First-principles data

Ta<sub>6</sub>WC<sub>7</sub> (P-1, #2) | HSE | electronic density of states near the Fermi level (within about 0.4 eV) 0.287 states/eV per atom
Rh<sub>2</sub>CuSi (P4/mmm, #123), neutral He at an interstitial site (He<sub>i</sub>), 32-atom cell | SG4 | electronic density of states near the Fermi level (within about 0.4 eV) 0.416 states/eV per atom
D019 Ti3Sn (P63/mmc) | vdW-DF3-opt2 | electronic density of states near the Fermi level (within about 0.4 eV) 1.246 states/eV per atom
Y2Sc2O (P4/mmm) | r2SCAN+SOC | electronic density of states near the Fermi level (within about 0.4 eV) 1.054 states/eV per atom
Mn<sub>2</sub>CoB<sub>2</sub> (Cmmm, #65) | DFT-LDA | electronic density of states near the Fermi level (within about 0.4 eV) 0.886 states/eV per atom | degree of spin polarisation around E<sub>F</sub> -1.89 % | max. atomic spin moment m<sub>s</sub> 1.468 μB
Hf2Si (I4/mcm), Pd substituting for Si, 12.5% Pd | LAK | electronic density of states near the Fermi level (within about 0.4 eV) 0.544 states/eV per atom
Ba<sub>2</sub>Pd<sub>4</sub>AuGe<sub>3</sub> (P-4m2, #115), neutral Pd antisite on the Ge site (Pd<sub>Ge</sub>) (4-fold site), 30-atom cell | r2SCAN+SOC | electronic density of states near the Fermi level (within about 0.4 eV) 0.473 states/eV per atom
Cu<sub>3</sub>Nb<sub>2</sub>O<sub>8</sub> (P-1, #2), Co replacing Nb (Co<sub>Nb</sub>), 1 in 4 | r²SCAN (remark: not the ground state) | electronic density of states near the Fermi level (within about 0.4 eV) 0.307 states/eV per atom | degree of spin polarisation around E<sub>F</sub> -3.89 % | net spin magnetic moment per cell 4.025 μB | max. atomic spin moment m<sub>s</sub> 0.627 μB